Simulation summary

Q: What does PBE give for Sc5Al3N8 (Pm, No. 6)?
A: The volume is 10.4 Å³ per atom.

Q: What does MACE-MPA-0 (machine-learned potential) give for Hf3SnO8 (I-42m, No. 121)?
A: The volume is 11.4 Å³ per atom.

Q: What does PBE give for MnSnBi (Fmmm, No. 69) (-0.75% biaxial strain parallel to (010))?
A: The volume is 22.5 Å³ per atom.

Task: estimate the r2SCAN result for LiBiSe2 (R-3m).
Answer: volume 24.2 Å³ per atom